DD-PBE0 on HSE06 geometries gives Si on C's site next to interstitial H in 4H-SiC (space group P63mc) (4H polytype, charge 0, spin 1/2, on the hexagonal site of C, about Cs symmetry, nucleus: Si with 3 C at 1.87 Å and 1 Si at 2.15 Å, 2.5 Å from the atom with the most spin, mean of 2 alike) (remark: this charge is never the stable one; the isotropic part lacks core polarization) a ²⁹Si isotropic hyperfine coupling constant of -28.9 MHz and an anisotropic part b of the silicon-29 hyperfine interaction (where A∥ = a + 2b) of -2.79 MHz.
DFT-LDA gives a rutile-type TiO₂–ZrO₂ superlattice with (110) interfaces (2 cation layers alternating with 1, unstressed P1̄ phase, parent rutile axes with a ≤ b, single-domain state at 0 K, strain held fixed) (remark: the same calculation in r2SCAN+rVV10 missed its lab check; the rutile cell can't hold a distortion that may lower it; undoped rutile TiO2 comes out much too soft) a lowest eigenvalue of ε(0) of 29.2, an intermediate principal static dielectric constant of 78.3 and a maximum static dielectric eigenvalue ε_max of 134.